r2SCAN with HSE06 band edges predicts that H_i in barium strontium fluoride BaSr2F6 (I4/mmm, No. 139) (under the most favorable growth conditions for the defect) has an E_form (EF at midgap) of 1.36 eV.

r2SCAN with HSE06 band edges gives Sn on Sb's site in AgNiSbS3 (P212121) (in the growth that favours it most) an E_form (EF at midgap) of 0.68 eV.

r2SCAN+rVV10 with HSE06 band edges gives Co_Sb in BaSb2Se4 (P2_1/c, No. 14) (4e site at (0.4, 0.03, 0.59), most favorable growth conditions for the defect) an E_form (EF at midgap) of 0.31 eV.

r2SCAN with HSE06 band edges gives Ca vacancy in Ca3Al2Si3O12 (Ia-3d) (in the growth that favours it most) (remark: further charges may be stable) an E_form (EF at midgap) of 0.71 eV.

r2SCAN with HSE06 band edges predicts that N vacancy in CuAu-ordered GaAlN2 (P-4m2) (in the growth that favours it most) has an E_form (EF at midgap) of 2.43 eV.

r2SCAN with HSE06 band edges predicts that H_i in Li2CdSiS4 (Pmn2_1, No. 31) (under the most favorable growth conditions for the defect) has an E_form (EF at midgap) of 1.58 eV.

r2SCAN with HSE06 band edges gives Zn_V in α-zinc pyrovanadate (C2/c, No. 15) (under the most favorable growth conditions for the defect) (remark: further charges may be stable) an E_form (EF at midgap) of 4.63 eV.

r2SCAN+rVV10 with HSE06 band edges gives P_S in strontium gold sulfide SrAu2S2 (I4_1/amd, No. 141) (under the most favorable growth conditions for the defect) an E_form (EF at midgap) of 2.91 eV.

r2SCAN with HSE06 band edges gives V_Ba in monoclinic barium disilicate (8f (0.16, 0.45, 0.44), growth conditions giving the lowest defect formation energy) (remark: further charges may be stable) an E_form (EF at midgap) of 1.63 eV.

r2SCAN with HSE06 band edges gives V_Zn in zinc gallium sulfide (P-42m, No. 111) (under the most favorable growth conditions for the defect) (remark: further charges may be stable) an E_form (EF at midgap) of 1.12 eV.

r2SCAN with HSE06 band edges gives Sn_In in indium trinitrate (Cc, No. 9) (host decomposition products as atomic reservoirs) an E_form (EF at midgap) of 2.43 eV.

r2SCAN+rVV10 with HSE06 band edges predicts that Zn_Ba in barium zinc antimonide Ba2ZnSb2 (Ibam, No. 72) (under the most favorable growth conditions for the defect) has an E_form (EF at midgap) of 1.76 eV.

r2SCAN with HSE06 band edges gives Ba on K's site in KBOF2 (P21/c) (site 4e at 0.35 0.72 0.85, in the growth that favours it most) (remark: further charges may be stable) an E_form (EF at midgap) of 0.18 eV.

r2SCAN+rVV10 with HSE06 band edges gives H_i in barium magnesium telluride BaMgTe2 (Pnma, No. 62) (under the most favorable growth conditions for the defect) an E_form (EF at midgap) of 1.47 eV.

r2SCAN with HSE06 band edges predicts that Zr_La in barium lanthanum indium oxide BaLa2In2O7 (P4_2/mnm, No. 136) (under the most favorable growth conditions for the defect) has an E_form (EF at midgap) of 1.12 eV.

r2SCAN with HSE06 band edges gives Fe_Al in silver cadmium aluminum sulfide AgCd2AlS4 (I-42m, No. 121) (under the most favorable growth conditions for the defect) an E_form (EF at midgap) of 0.38 eV.